Computed values

[r²SCAN with HSE06 band edges] Ba2Al2O5 [Imma], Ti on Al's site, site 4a at 0 0 0, in the growth that favours it most (remark: The perfect crystal gains by a distortion that a defect or a carrier set off in another calculation, so it is probably unstable at 0 K, and these numbers are for the undistorted form; Its formation energy is below zero at every Fermi level, so either the crystal takes up this defect in bulk, or a competing phase that would limit it isn't listed): formation energy with Fermi level at valence band top (charge 0) = -0.76 eV